Crystal	Case	Method	Remark	Result
a-Si:H (10% H, H₁₂Si₁₀₈ cell)	reaction Si-Si + HBr → Si-Br + H-Si of one molecule with one Si-Si bond, at one representative 2.35 Å bond, attacked Si coordinated to 4 Si, leaving Si coordinated to 4 Si at 98°, 100° and 102° to that bond	r2SCAN+rVV10	this method missed its lab check on reaction energies; a learned potential made the glass; some cells of the glass have a lower form; the molecule splits at another bond first	reaction energy ΔE referenced to the isolated molecule and the bare glass, negative if favorable 1.91 eV
[CH₃][N]1[Si]2[N]([CH₃])[C]12[CH₃]* → cyclo[C(CH₃)(NCH₃)N(CH₃)Si]* over Co(0001)	-	RPBE//rev-vdW-DF2	not checked against measurements	reaction energy with each species adsorbed separately 1.65 eV